* LaYIrGa (space group Amm2, No. 38): r2SCAN first-neighbor distance r(Ir–Ga) 2.60 Å, first-neighbor distance r(La–Ir) 2.81 Å, first-neighbor distance r(Y–Ga) 2.95 Å
* Nb2Ir2InBi (space group I-42d): HSE06 calculated electronic band gap 1.04 eV
* Zr5Rh4Zn (space group P4/mmm): r2SCAN density of states at the Fermi level 0.78 per eV per atom
* hafnium molybdate (space group P-3m1, No. 164): GW (G0W0 from r2SCAN) calculated minimum vertical gap between the valence and conduction bands 5.69 eV, quasiparticle weight at the valence band maximum 0.75, spectral weight of the quasiparticle peak at the CBM 0.80, calculated band gap with SOC 5.54 eV, calculated direct gap Eg,dir with spin-orbit coupling included 5.60 eV
* MgZrRuRh (space group P4mm, No. 99): r2SCAN CIELAB lightness L* 74, redness (a*) 0.00, CIE 1976 b* coordinate 1, C* value in CIELAB color space 1
* Ca2Au4ZnSn3 (space group P-4m2, No. 115): r2SCAN mass density 9.30 g cm⁻³
* Mg4Pd3Zn (space group P4/mmm, No. 123): r2SCAN spectral extent of optical hyperbolicity 0.00 eV, average interband contribution to Im(ε) in the 800–2500 nm range 39
* Ca2NiPt4Sn3 (space group P-4m2, No. 115): r2SCAN plasma frequency 3.56 eV, Fermi velocity vF (rms) 4.73 ×10⁵ m/s, ρλ 19.2 ×10⁻¹⁶ Ω m², lowest Drude plasma frequency 2.63 eV, maximum plasma energy ħω_p 3.95 eV, ρλ along the most favorable axis 15.7 ×10⁻¹⁶ Ω m²